{"compound": "GaAl2N3", "space_group": "P63mc, No. 186", "system": "at 8 GPa", "method": "PBEsol", "lowest zone-centre optic mode frequency (negative when imaginary) [cm⁻¹]": 86.25, "mean phonon thermal conductivity κph at a temperature of 300 K [W/(m K)]": 170.6, "phonon thermal conductivity perpendicular to the c-axis at 300 K [W/(m K)]": 207.0, "c-axis phonon thermal conductivity κph at T = 300 K [W/(m K)]": 97.70, "average lattice thermal conductivity of the isotopically pure crystal at 300 K [W/(m K)]": 179.8}
{"compound": "ordered MnS0.75Se0.25", "space_group": "Cm, No. 8", "system": "on the lattice of Cd4S3Se", "method": "PBEsol", "maximum atom-resolved spin moment [Bohr magnetons]": 4.475}
{"compound": "WPtCd", "space_group": "P4/nmm, No. 129", "method": "MACE-MPA-0 (machine-learned potential)", "lowest zone-centre optic mode frequency (negative when imaginary) [cm⁻¹]": 12.21}
{"compound": "Al4NP2As", "space_group": "Cm, No. 8", "system": "on the lattice of Ga4NP2As", "method": "r2SCAN", "remark": "without LO-TO splitting", "highest phonon wavenumber at q = 0 (without LO–TO splitting) [cm⁻¹]": 628}
{"compound": "CaZnAl", "space_group": "C2/m, No. 12", "method": "HSE06", "theoretical band gap [eV]": 0.00}
{"compound": "V4Ta", "space_group": "R-3m, No. 166", "method": "PBEsol", "c-axis resistivity–mean free path product [10⁻¹⁶ Ω m²]": 5.225, "Poisson's ratio (Voigt–Reuss–Hill average)": 0.399, "longitudinal sound velocity vl (polycrystalline) [km/s]": 5.257, "transverse sound velocity vt of the polycrystalline aggregate [km/s]": 2.154, "Debye temperature from elastic constants [K]": 301.7}
{"compound": "YRu2GeSi", "space_group": "I4mm, No. 107", "method": "r2SCAN", "theoretical band gap [eV]": 0.00}
{"compound": "HfCuIn", "space_group": "P63/mmc, No. 194", "method": "r2SCAN", "ρ_calc [g/cm^3]": 10.89, "average nearest-neighbor distance [Å]": 2.745, "length of lattice vector a [Å]": 4.510, "unit-cell edge length c [Å]": 6.180, "mean distance d_avg of the 11 nearest atoms from the Cu site [Å]": 2.923}